First-principles data

OH-terminated α-quartz SiO2(0001) with 9.7 OH nm⁻² as geminal silanols, C atom (bonded to H, O and 2 C) of intact adsorbed AlMe2(OiPr), coverage 0.70 per nm²
functional: r2SCAN on r2SCAN+rVV10 geometries
ground-state Bader charge of C: 0.55 e
atoms-in-molecules (AIM) charge on C with the core vacancy present and its charge counted: -0.55 e
adsorbate's uptake of Bader electrons in response to core ionisation (overstates the charge transfer): 0.07